Simulation summary

With DD-RSH-CAM, we obtain for I incorporated on the Se sublattice in cristobalite-like GeSe2 (space group I-42d) (remark: this method missed its lab check) a transition level above valence band (+1/-1) of 1.72 eV and a transition level below conduction band (+1/-1) of 1.13 eV.